{"formula": "(11-1) Cs8O(N3)3(SeO4)F surface", "sg": "P1", "xc": "r²SCAN+rVV10", "remark": "perhaps lowered by a distortion", "surface energy [J/m²]": 0.26}
{"formula": "SrCoSb2S5", "sg": "C2/c", "xc": "r2SCAN", "formation energy [eV per atom]": -0.74}
{"formula": "Cu2Mo2S5", "sg": "C2/m", "xc": "r²SCAN+rVV10", "density [g/cm³]": 5.33, "energy above competing phases [meV/atom]": 295, "cohesive energy [eV/atom]": 4.40, "states at Fermi level [per eV per atom]": 0.41}
{"formula": "Sn2SiO4", "sg": "C2", "xc": "r²SCAN+rVV10", "density [g/cm³]": 4.93, "energy above competing phases [meV/atom]": 119, "cohesive energy [eV/atom]": 5.33}
{"formula": "zinc-blende calcium selenide", "case": "no spin", "xc": "r²SCAN+rVV10", "volume [Å³ per atom]": 34.9}
{"formula": "WCo2Pt intermetallic", "sg": "I-4m2", "xc": "r2SCAN", "formation energy [eV per atom]": -0.05}
{"formula": "bismuth magnesium telluride (Bi2Mg10Te7)", "sg": "C2", "case": "light: 520, lifetime: 1, gap: HSE06, bands: semilocal, shift: -0.2", "xc": "a photovoltaic cell's simulation (drift-diffusion from r²SCAN+rVV10 and HSE06, with an input set by hand)", "remark": "with an input set by hand", "cell efficiency under the laser at 520 nm [%]": 41.7, "open-circuit voltage under the laser at 520 nm [V]": 1.27, "short-circuit current per watt under the laser at 520 nm [mA/W]": 413, "fill factor under the laser at 520 nm [%]": 80}
{"formula": "V2OTe2", "sg": "I4/mmm", "xc": "HSE06", "calculated band gap [eV]": 0.00}
{"formula": "yttrium zirconium telluride (YZr2Te3)", "sg": "P-6m2", "xc": "r²SCAN+rVV10", "volume [Å³ per atom]": 25.6}
{"formula": "Mn3Rh3Si2B", "sg": "P-62m", "case": "(20-21) surface", "xc": "r2SCAN", "surface energy [J/m²]": 1.97}
{"formula": "scandium indium nitride (ScInN)", "sg": "P4/nmm", "xc": "r²SCAN+rVV10", "volume [Å³ per atom]": 16.6}
{"formula": "Cu3Te4Cl4", "sg": "Cmce", "xc": "optB86b-vdW", "volume [Å³ per atom]": 26.7}
{"formula": "α-boron oxide", "sg": "P3121", "xc": "derived from diffusion Monte Carlo on cohesion (with LDA's fixed nodes) and from the RPA on formation and cohesion (on r²SCAN's orbitals)", "shortfall of the RPA's cohesive energy [eV per atom]": 0.45}
{"formula": "rubidium auride", "sg": "Fm-3m", "xc": "r2SCAN", "remark": "with spin-orbit coupling", "energy above competing phases [meV/atom]": 101}
{"formula": "VWO5", "sg": "P4/n", "xc": "r²SCAN+U+rVV10", "net magnetic moment [μB per atom]": 0.00}
{"formula": "barium chromium antimonide (BaCrSb)", "sg": "P4/nmm", "xc": "r²SCAN+rVV10", "density [g/cm³]": 5.73, "energy above competing phases [meV/atom]": 110, "cohesive energy [eV/atom]": 3.63}